tin niobium selenide SnNbSe2 (P63/mmc) by HSE -> calculated band-gap energy 0.00 eV
YICl2 (C2/m) by r2SCAN+rVV10 -> calculated band-gap energy 3.71 eV
manganese vanadium sulfide MnV4S8 (C2/m) by HSE -> calculated band-gap energy 1.10 eV
intermetallic Zr3Co2Zn (P4/mmm) by r²SCAN -> calculated band-gap energy 0.00 eV
K2BaHgSb2 (Pmc21) by HSE -> calculated band-gap energy 0.31 eV
MnTcO4F (C2/m) by HSE -> calculated band-gap energy 2.24 eV
rubidium copper manganese sulfide Rb2CuMnS4 (Fddd) by r2SCAN+rVV10 -> calculated band-gap energy 0.24 eV
CsNaB2Br8 (P-3) by HSE -> calculated band-gap energy 5.96 eV